Simulation summary

We ran GGA-PBEsol on Rb2Sn2AsBi in P3m1 and found that its elastic constant C44 is 14.59 GPa, its Poisson's ratio (Hill average) is 0.266, its longitudinal speed of sound in a polycrystal is 2.792 km/s, its transverse speed of sound in a polycrystal is 1.577 km/s and its elastic Debye temperature is 157.7 K. When HfFeRhTl in F-43m is calculated with r²SCAN, the elastic constant C44 is 101.1 GPa, the Poisson's ratio (Hill average) is 0.298, the longitudinal speed of sound in a polycrystal is 4.621 km/s, the transverse speed of sound in a polycrystal is 2.477 km/s and the elastic Debye temperature is 326.2 K.